Calculated properties

PBEsol run on otherwise H-covered Si(001)-2×1, band of the antisymmetric deformation of GeH3 bonded to Si (one mode per cell) at the reacting site after the step Ge2H6(g) → GeH3* + GeH3* (at neighbouring atoms of two dimers in one row (bare Si and bare Ge)), 2.4 nm² cell (remark: the product may have lower forms) finished: vibrational frequency in the harmonic approximation = 844 cm^-1